Simulation summary

With PET-MAD-S 1.6 (machine-learned potential), we obtain for a neutral V_Sn center in tetragonal TiNb2Sn (P4_2/mmc) (32-atom cell, chemical potentials of the pure elements) a defect formation energy of 4.17 eV.

Calculations on monoclinic GeSSe (P2_1/c) with PET-MAD-S 1.6+D3(BJ) (machine-learned potential) yield an E_f of -0.39 eV atom⁻¹.

Calculations on the (010) face of orthorhombic YbPtGe (Pnma) (8.7 Å thin film) with r²SCAN (remark: doubtful) yield a N(E) within ~0.2 eV of EF of 2.744 states/eV per atom.

Calculations on a C_N center (next to 3 Mo and 3 Zr) in orthorhombic ZrMoN2 (Pnma) (on 1 of 16 sublattice sites) with r²SCAN yield a ΔE_sub of 1.01 eV.